Calculated properties

[PBEsol] TiNbO4 in No. 119: N(E) within ~0.2 eV of E_F = 0.606 states/eV per atom, electron spin polarization in an energy window around E_F = 68.05 %, maximum spin magnetic moment on a single atom = 0.442 μ_B
[PBE] Mg2TiGeO6 in No. 146, N substituting for O (site 2 of 2), on 1 of 24 sublattice sites: ΔE_sub = 5.24 eV
[HSE06] Na2TaNbO6 in No. 146: computed energy band gap = 4.04 eV
[LDA] molybdenum hemicarbide in No. 60, (001)-oriented surface, 7.8 Å thick layer: N(E) within ~0.2 eV of E_F = 0.774 states/eV per atom
[PBEsol] HfZr4C2N3 in No. 8, B substituting for C (next to 2 Hf and 4 Zr), on 1 of 6 sublattice sites: N(E) within ~0.4 eV of E_F = 0.252 states/eV per atom
[HSE06@PBE] WMoTe4 in Pmmn, sheet, 4 layers: electron affinity χ = 3.53 eV
[PBE+D3(BJ)] titanium(III) oxide chloride in No. 59: N(E) within ~0.2 eV of E_F = 0.504 states/eV per atom
[rev-vdW-DF2] MoReS2Se2 in No. 8 (remark: doubtful: it includes the strain energy of another functional's geometry): ΔH_f = -0.56 eV atom⁻¹
[PBEsol] TeSe in No. 123, (110)-oriented surface, 14.3 Å thick layer: average nearest-neighbor distance ⟨d_NN⟩ = 2.829 Å, vertical distance between the film's topmost and bottommost nuclei = 11.66 Å, closest atom–atom distance = 2.711 Å
[PBE] ZrTi3O8 in Cm, neutral Zr vacancy, 48-atom cell, from the pure elements: formation energy E_f = 13.73 eV
[HSE06] lead(II) telluride in No. 225, (110)-oriented surface, 4.5 Å thick layer: IP = 4.86 eV [experimental value: PbTe (Fm-3m): ionisation energy = 4.9 eV (photoemission threshold)]
[SevenNet-l3i5 (machine-learned potential)] KFe2As2 in No. 139: V/N = 20.0 A^3/atom
[PBE] CoNi3Si8 in No. 47, neutral Co antisite on the Si site (next to 2 Co, 2 Ni and 6 Si), 24-atom simulation cell: average outward breathing displacement of the defect's nearest neighbours = -0.016 Å, max. displacement of host atoms = 0.151 Å
[PET-OMat-S (machine-learned potential)] Sn3Si5 in No. 160, As substituting for Si (site 4 of 5), +1.6% biaxial strain in the (0001) plane, 1/20 doping: ΔE_sub = 0.16 eV
[PBEsol] AlP in Imm2, S substituting for P, under -1% of biaxial strain in the (110) plane, 1 in 16: ΔE_sub = 0.08 eV
[rigid-ion Morse (force field)] SnSiO4 in No. 65: V/N = 10.1 A^3/atom
[PBEsol] Ti2NbCo8Al in No. 25, neutral Nb antisite on the Ti site (next to 12 Co, 2 Nb and 2 Ti), 24-atom simulation cell: N(E) within ~0.4 eV of E_F = 1.369 states/eV per atom, electron spin polarization in an energy window around E_F = -10.27 %, maximum spin magnetic moment on a single atom = 0.297 μ_B
[r²SCAN] AuCuSn2 in No. 187, (11-20)-oriented surface, 4.2 Å thick layer: work function Φ = 4.50 eV
[PBE+D3(BJ)] TiBr3 in P-1, sheet, 2 layers: work function Φ = 4.94 eV
[PBE] NbMoSi4 in No. 65, (100)-oriented surface, 6.9 Å thick layer: work function Φ = 4.06 eV
[HSE06] zirconium(IV) sulfide, neutral S monovacancy in a sheet, 36-atom simulation cell: total magnetization of the cell = 0.000 μ_B, maximum spin magnetic moment on a single atom = 0.000 μ_B
[PBE] Hf2GeSiO8 in No. 119, neutral native O interstitial, 48-atom simulation cell: computed widest DOS gap near the Fermi level E_F = 4.195 eV, computed E_LUMO − E_HOMO = 4.195 eV
[rVV10] RuNiSi2 in Pmn21, (100) surface, 9.0 Å film: work function Φ = 4.86 eV
[MACE-MPA-0 (machine-learned potential)] TaSiC2 in No. 160: bulk modulus = 166 GPa
[MACE-MPA-0 (machine-learned potential)] Cd3Ga2GeO8 in No. 8: V/N = 12.6 A^3/atom
[MACE-MPA-0+D3(BJ) (machine-learned potential)] Hf3ZrO8 in No. 1, neutral H interstitial, 36-atom supercell, elemental reference states: formation energy E_f = 0.06 eV
[PBE+D3(BJ)] SnSSe in C2/m, sheet, 1 layer: cleavage energy = 0.34 J/m^2
[LAK] Sr2PbBaHF7 in No. 6 (remark: doubtful: it includes the strain energy of another functional's geometry): ΔH_f = -3.47 eV atom⁻¹
[PBE] PbSnSeTe in No. 160, (11-20)-oriented surface, 8.7 Å thick layer: computed lowest direct band-gap energy E_dir = 0.840 eV
[PBE] titanium monoarsenide in No. 194, Sn substituting for As (site 2 of 2), on 1 of 16 sublattice sites: a-axis lattice constant = 3.669 Å, c-axis lattice parameter = 12.15 Å, mean dopant-site bond length (CN = 6) = 2.793 Å, atomic volume change ΔΩ/Ω_0 = 1.381 %
[PBE] hafnium mononitride in No. 139, neutral O interstitial, biaxially strained by +0.75% in the (001) plane, cell of 32 atoms: N(E) within ~0.4 eV of E_F = 0.309 states/eV per atom
[r²SCAN] Y3Pd4 in No. 148, Au substituting for Pd (site 2 of 3), x_Au = 12.5%: N(E) within ~0.4 eV of E_F = 0.533 states/eV per atom